Calculated properties

Compound, System, Theory, Remark, Result
SiF4* → SiF3* + F* on Ru(0001), -, harmonic transition-state theory on r²SCAN+rVV10//rev-vdW-DF2, the same calculation in rev-vdW-DF2 missed its lab check on barriers; DFT didn't follow the whole path, "log10 of the rate constant of the forward reaction in s⁻¹ at 200 °C 6.5; log10 of the rate constant of the forward reaction in s⁻¹ at 300 °C 7.5; log10 of the rate constant of the forward reaction in s⁻¹ at 400 °C 8.1; log10 kb (s⁻¹ per site, unit coverages) at 300 °C 6.4; log10 of the reactive uptake coefficient per gas-surface collision at T = 300 °C -4.7"
formation of 2 H* from surface-bound H2 on the (110) facet of Mo with 1.7 Cp rings per nm² already adsorbed, 1.75 nm² of surface per periodic cell, harmonic transition-state theory on optB88-vdW//rev-vdW-DF2, the same calculation in rev-vdW-DF2 missed its lab check on clean surfaces' barriers, "log10 of the rate constant of the forward reaction in s⁻¹ at 200 °C 12.9; log10 of the rate constant of the forward reaction in s⁻¹ at 300 °C 13.0; log10 of the rate constant of the forward reaction in s⁻¹ at 400 °C 13.0; log10 kb (s⁻¹ per site, unit coverages) at 300 °C 5.2; common logarithm of the reaction probability per surface collision from the gas phase at 300 °C, layer blocking not included 0.0"